{"formula": "monoclinic BiTaCl₈(100) surface", "sg": "C2/c", "xc": "r2SCAN+rVV10", "ionization energy [eV]": 7.9}
{"formula": "monoclinic Sr₃PtN₂S₂", "sg": "Pm", "xc": "DFT-r2SCAN", "formation energy per atom [eV/atom]": -1.4}
{"formula": "AgRuTaO5", "sg": "Pc", "xc": "DFT-r2SCAN", "largest atomic magnetic moment [μB]": 1.14, "μ_0M [T]": 0.00, "abs(P(E_F)) [%]": 0.00}
{"formula": "trigonal SnB₆Se₈", "sg": "P-3m1", "xc": "r2SCAN+rVV10", "cell volume per atom [Å³ per atom]": 18}
{"formula": "orthorhombic KLaSi", "sg": "Pnma", "xc": "DFT-r2SCAN", "computed VBM–CBM gap [eV]": 0.8}
{"formula": "triclinic BaHg₂(AsO₄)₂", "sg": "P-1", "xc": "DFT-r2SCAN", "formation energy per atom [eV/atom]": -1.4}
{"formula": "monoclinic Li₃YCo₂Zr₂N₆", "sg": "Cm", "xc": "DFT-r2SCAN", "incompressibility [GPa]": 149}
{"formula": "Na2CdSiO4", "sg": "I-42m", "xc": "DFT-r2SCAN", "magnetization M [μB per atom]": 0.0}